First-principles data

| Compound | Space group | Functional | Remark | ΔE_mix vs. Amm2 Hg4SSeTe2 and Amm2 Cd4SSeTe2 [meV/atom] |
|---|---|---|---|---|
| ordered Cd0.25Hg0.75S0.25Se0.25Te0.5 | Amm2, No. 38 | SCAN | doubtful: it includes the strain energy of another functional's geometry | -2.854 |